Computed values

When the (111) surface of RaF2 [Fm-3m] (11.0 Å film) is calculated with DFT (PBEsol), the ionisation energy is 7.05 eV.

When orthorhombic Nb<sub>2</sub>CN (110) [Cmc2<sub>1</sub>, No. 36] (t<sub>film</sub> = 12.4 Å) is calculated with r²SCAN+SOC, the average DOS within approximately ±0.2 eV of the Fermi level is 0.452 states/eV per atom.

When the (110) surface of V5MnFe4 [P4/mmm] (6.0 Å film) is calculated with SevenNet-0 (machine-learned potential), the γ<sub>surf</sub> is 2.07 J m-2.

We ran DFT (r2SCAN) on a substitutional Li impurity at the Pd site in rhombohedral Ni<sub>3</sub>PdGeSi<sub>3</sub> [R3, No. 146] (substituted fraction x = 1/4) and found that its a is 6.412 Å, its lattice constant c is 8.273 Å, its mean dopant-site bond length (CN = 13) is 2.618 Å and its atomic volume change ΔΩ/Ω<sub>0</sub> is -0.523 %.

We ran DFT (PBEsol) on a substitutional Cd impurity at the In site in monoclinic Al<sub>5</sub>InP<sub>2</sub>As<sub>4</sub> [Pm, No. 6] (substituted fraction x = 1/4) (remark: doubtful: the moment doesn't fit the electron count, so bands are partly filled on this k-mesh) and found that its net spin magnetization integrated over the cell is 0.679 Bohr magnetons and its maximum atom-resolved spin moment is 0.080 Bohr magnetons.

We ran r²SCAN+rVV10 on rhombohedral Al<sub>10</sub>NiMo [R-3, No. 148] and found that its average DOS within approximately ±0.4 eV of the Fermi level is 0.474 states/eV per atom.

We ran DFT (r2SCAN) on a substitutional Cl impurity at the Fe site (site 2 of 2) in β-FeSi<sub>2</sub> (substituted fraction x = 1/16) and found that its a is 10.04 Å, its lattice parameter b is 7.757 Å, its lattice constant c is 7.802 Å, its mean dopant-site bond length (CN = 8) is 2.665 Å and its atomic volume change ΔΩ/Ω<sub>0</sub> is 3.572 %.

When the (100) surface of TiPdAu2 [Pmmn] (7.0 Å film) is calculated with WC (remark: doubtful: it includes the strain energy of another functional's geometry), the γ<sub>surf</sub> is 1.72 J m-2.

We ran SCAN+rVV10 on monoclinic CuBaBSe<sub>3</sub> (001) [C2/m, No. 12] (t<sub>film</sub> = 14.1 Å) and found that its calculated bandgap is 1.21 eV.

When a neutral missing Nb atom (site 2 of 2) in monoclinic Nb<sub>3</sub>Ti<sub>4</sub>N<sub>7</sub> [C2/m, No. 12] (42-atom cell, chemical potentials of the pure elements) is calculated with DFT (PBEsol), the E<sub>form</sub> is 1.76 eV.

When orthorhombic ZnNi<sub>8</sub>Si<sub>2</sub> (001) [Immm, No. 71] (t<sub>film</sub> = 15.8 Å) is calculated with DFT (r2SCAN), the average DOS within approximately ±0.2 eV of the Fermi level is 0.894 states/eV per atom.

When monoclinic Cs<sub>2</sub>IBr<sub>3</sub> [Cm, No. 8] is calculated with DFT (r2SCAN), the average volume per atom is 49.9 Å^3/atom.